* rubidium lithium beryllium hydride RbLiBeH4 in P2_1/m: r2SCAN meta-GGA electron effective mass along a direction 5° from [001] 0.77 m0, electron effective mass along b 1.0 m0, mn* at 5° to the bc-plane normal 3.0 m0